transition-state theory on PBE0-D3(BJ) gives the gas-phase reaction MoO2Cl2 + H2 → MoO2HCl + HCl (remark: not checked against measurements) a lg(k′/s⁻¹) at 200 °C and 100 Pa coreactant partial pressure, pseudo-first-order of -10.9, a lg(k′/s⁻¹) at 300 °C and 100 Pa coreactant partial pressure, pseudo-first-order of -8.3 and a lg(k′/s⁻¹) at 400 °C and 100 Pa coreactant partial pressure, pseudo-first-order of -6.4.
r2SCAN+rVV10 on rev-vdW-DF2 geometries gives an ordered monolayer of the alkene C20H40 (Si-H* + R-CH=CH2 → Si-CH2CH2R*, R = octadecyl) on Si(111) surface whose outermost atoms are each bonded to one terminal H (3.91 molecules per nm², 2 per cell) (remark: this kind of calculation missed its lab check; such changes were mostly too negative) a work function shift relative to the uncoated surface, from the vacuum potential step in the absence of band bending of -0.75 eV.
r2SCAN+rVV10 gives the reaction TaCl5 → TaCl4* + Cl* at a full inhibitor layer of aniline (bound by aniline → C6H6N* + ½ H2; 2.0 per nm²), less one molecule per cell, on bare W(110) (1.48 nm² cell) (remark: the inhibitors move aside, over an unknown barrier) a dTS(Ta–Cl), reacting atoms of 3.12 Å, a dTS(Ta–W), reacting atoms of 3.08 Å and a dTS(Cl–W), reacting atoms of 2.49 Å.
r2SCAN gives AlN (P63mc) (wurtzite structure, under a constant hydrostatic pressure of 4 GPa, in shear on (0001) along [1-100], other stresses relaxed, stress and strain counted from the hydrostatic state) a separation of the aluminum–nitrogen neighbours most extended by the load when sheared to 17.5% strain of 1.926 Å, a separation of the aluminum–nitrogen neighbours most extended by the load when sheared to 21% strain of 1.936 Å, a separation of the aluminum–nitrogen neighbours most extended by the load when sheared to 24.5% strain of 1.945 Å, a separation of the aluminum–nitrogen neighbours most extended by the load when sheared to 28% strain of 1.950 Å and a separation of the aluminum–nitrogen neighbours most extended by the load when sheared to 31.5% strain of 1.949 Å.
HSE06 on r2SCAN geometries gives an O atom (bonded to 1 In and 2 Ga; 2.68 Å from the defect) at an O vacancy holding two H (charge 0; as two H on metals; the missing O was bonded to 1 In and 2 Ga; nearest metals Ga at 1.9 Å, Ga at 2.0 Å, In at 2.2 Å, In at 3.5 Å and Ga at 3.7 Å) in amorphous In-Ga oxide (In:Ga = 1:1) (remark: such values missed their lab check; a learned potential made the glass) an electric quadrupole coupling constant C_Q of the O-17 nucleus of 4.58 MHz.
r2SCAN predicts that P at the coincidence interface of Cu(111) with N-terminated TiN(111) (one solute atom per 0.66 nm², matched at 4:3 surface cells, rotated by 30°, TiN strained by -2.4% and -2.4%) (remark: not checked against measurements; an idealized interface, with no sites tried inside the TiN) has a solute free-surface segregation energy, Cu fracture surface vs bulk Cu substitutional site (negative if favourable) of -1.01 eV.
transition-state theory on r2SCAN+rVV10 (no better than guessing on published processes) gives the initial uptake of HfCl4 after the inhibitor 1-hexyne (100 Pa; a full layer wherever it stays) on bare W(110) surface versus an amorphous Si3N4 surface with 4.3 NH2 per nm² and 4.3 NH per nm² (precursor at 10 Pa) (remark: this method missed its lab check on sticking probabilities; first steps on ideal surfaces, not a film's selectivity; one patch of a glass that a learned potential made; the limits are for a further step that takes 1 s or no time; the slab has a lower form; this approach missed its lab check on selectivity; uptake on Si3N4 may be too high; uptake on W(110) is rough) a lower estimate of log10 of the relative uptake rate, W(110) vs. Si3N4, at T = 150 °C of -31.7, a lower estimate of log10 of the relative uptake rate, W(110) vs. Si3N4, at T = 250 °C of -29.1, a lower estimate of log10 of the relative uptake rate, W(110) vs. Si3N4, at T = 350 °C of -27.2, an upper limit of log10 of the uptake rate on W(110) over that on Si3N4 at 150 °C of -25.0, an upper limit of log10 of the uptake rate on W(110) over that on Si3N4 at 250 °C of -21.1 and an upper limit of log10 of the uptake rate on W(110) over that on Si3N4 at 350 °C of -18.4.
PBEsol ΔSCF on r2SCAN geometries predicts that an As substitutional on Si paired with a C vacancy defect in 4H-SiC (4H polytype, charge -1, on the C site with 4 Si at 1.89 Å and the Si site with 4 C at 1.89 to 1.90 Å, atom: C with 3 Si at 1.87 to 1.89 Å and 1 As at 1.99 Å, 2.0 Å from the defect) (remark: such values missed their lab check) has a C 1s core-level shift relative to the same site in the perfect crystal of -0.03 eV and a C 1s BE shift referenced to the mean over C sites in the pristine host of -0.01 eV.